crystal & symmetry & functional & minimum first-shell coordination distance d$_{min}$ of Ba [angstrom] & longest center-to-vertex distance in the Ba coordination polyhedron [angstrom] \\
\hline
BaN2 & C2/c & r²SCAN & 2.648 & 3.047 \\